Calculated properties

Q: What does r²SCAN give for Sr2ScAu4Ga3 in P-4m2?
A: The resistivity–mean free path product along the worst axis is 40.0 ×10⁻¹⁶ Ω m².

Task: estimate the r²SCAN+U+rVV10 result for CoAl2Cl8 in C2/c.
Answer: maximum spin moment within an atomic sphere 2.68 Bohr magnetons